Simulation summary

## rhombohedral SrNiIr2Ga4 in R-3m
r2SCAN results
unscreened plasma energy of free electrons: 4.57 eV
least unscreened plasma energy over polarisations: 1.83 eV
lowest plasmon: 15.09 eV
plasmonic quality −ε1/ε2 at 633 nm: 0.38
sunlight absorbed by an opaque piece: 42 %
daylight through a 10 nm film: 33 %

## Nb2AuB2 in Cmmm
r2SCAN results
unscreened plasma energy of free electrons: 4.34 eV
least unscreened plasma energy over polarisations: 3.03 eV
lowest plasmon: 18.71 eV
sunlight absorbed by an opaque piece: 46 %
daylight through a 10 nm film: 25 %
width of hyperbolic range: 0.00 eV

## rhombohedral Sc4Rh2PdGa in R-3m
r2SCAN results
unscreened plasma energy of free electrons: 4.88 eV
least unscreened plasma energy over polarisations: 4.65 eV
lowest plasmon: 13.00 eV
plasmonic quality −ε1/ε2 at 633 nm: 0.30
sunlight absorbed by an opaque piece: 41 %
daylight through a 10 nm film: 50 %

## tetragonal Ba2AuGa7 in P-4m2
r2SCAN results
unscreened plasma energy of free electrons: 4.44 eV
least unscreened plasma energy over polarisations: 2.89 eV
lowest plasmon: 11.81 eV
plasmonic quality −ε1/ε2 at 633 nm: 0.12
sunlight absorbed by an opaque piece: 38 %
daylight through a 10 nm film: 20 %

## LaMg9Ag2 in I41/amd
r2SCAN results
unscreened plasma energy of free electrons: 3.27 eV
least unscreened plasma energy over polarisations: 2.79 eV
lowest plasmon: 10.12 eV
plasmonic quality −ε1/ε2 at 633 nm: 1.0
sunlight absorbed by an opaque piece: 28 %
daylight through a 10 nm film: 26 %

## cubic Dy6Zn23 in Fm-3m
r2SCAN results
unscreened plasma energy of free electrons: 3.28 eV
lowest plasmon: 12.84 eV
plasmonic quality −ε1/ε2 at 633 nm: 0.14
sunlight absorbed by an opaque piece: 38 %
daylight through a 10 nm film: 18 %
mean interband ε2 from 800 to 2500 nm: 44

## tetragonal Ru4AlSi3 in I4/mmm
r2SCAN results
unscreened plasma energy of free electrons: 6.19 eV
least unscreened plasma energy over polarisations: 6.05 eV
lowest plasmon: 1.52 eV
width of clear window above plasmon: 0.00 eV
sunlight absorbed by an opaque piece: 48 %
daylight through a 10 nm film: 39 %

## cubic Y4Ga12Al in Im-3m
r2SCAN results
unscreened plasma energy of free electrons: 4.78 eV
lowest plasmon: 14.13 eV
plasmonic quality −ε1/ε2 at 633 nm: 0.53
sunlight absorbed by an opaque piece: 28 %
daylight through a 10 nm film: 14 %
mean interband ε2 from 800 to 2500 nm: 59

## tetragonal Zr2Ni9Sn in P4/mmm
r2SCAN results
unscreened plasma energy of free electrons: 1.97 eV
least unscreened plasma energy over polarisations: 1.13 eV
lowest plasmon: 15.43 eV
plasmonic quality −ε1/ε2 at 633 nm: 0.19
sunlight absorbed by an opaque piece: 38 %
daylight through a 10 nm film: 17 %

## RhZn5 in P-62m
r2SCAN results
unscreened plasma energy of free electrons: 6.97 eV
least unscreened plasma energy over polarisations: 6.37 eV
lowest plasmon: 13.84 eV
plasmonic quality −ε1/ε2 at 633 nm: 0.65
sunlight absorbed by an opaque piece: 32 %
daylight through a 10 nm film: 35 %

## orthorhombic Sc3CoB7 in Cmcm
r2SCAN results
unscreened plasma energy of free electrons: 2.34 eV
least unscreened plasma energy over polarisations: 1.88 eV
lowest plasmon: 20.38 eV
sunlight absorbed by an opaque piece: 53 %
daylight through a 10 nm film: 32 %
width of hyperbolic range: 0.00 eV

## tetragonal Ca2Pd3GaGe4 in P-4m2
r2SCAN results
unscreened plasma energy of free electrons: 5.03 eV
least unscreened plasma energy over polarisations: 3.81 eV
lowest plasmon: 13.87 eV
plasmonic quality −ε1/ε2 at 633 nm: 0.53
sunlight absorbed by an opaque piece: 38 %
daylight through a 10 nm film: 39 %

## trigonal HfTi3C2 in P-3m1
r2SCAN results
unscreened plasma energy of free electrons: 2.97 eV
least unscreened plasma energy over polarisations: 2.29 eV
lowest plasmon: 17.21 eV
sunlight absorbed by an opaque piece: 52 %
daylight through a 10 nm film: 40 %
width of hyperbolic range: 0.00 eV

## Sc2Ni2In in Cmmm
r2SCAN results
unscreened plasma energy of free electrons: 4.61 eV
least unscreened plasma energy over polarisations: 2.70 eV
lowest plasmon: 12.50 eV
plasmonic quality −ε1/ε2 at 633 nm: 0.05
sunlight absorbed by an opaque piece: 41 %
daylight through a 10 nm film: 28 %

## monoclinic Ca2Pd6Bi in C2/m
r2SCAN results
unscreened plasma energy of free electrons: 3.95 eV
least unscreened plasma energy over polarisations: 3.45 eV
plasmonic quality −ε1/ε2 at 633 nm: 0.41
sunlight absorbed by an opaque piece: 39 %
daylight through a 10 nm film: 32 %
width of hyperbolic range: 0.00 eV

## NbMnGe in P-62m
r2SCAN results
unscreened plasma energy of free electrons: 2.32 eV
lowest plasmon: 19.83 eV
sunlight absorbed by an opaque piece: 46 %
daylight through a 10 nm film: 25 %
mean interband ε2 from 800 to 2500 nm: 35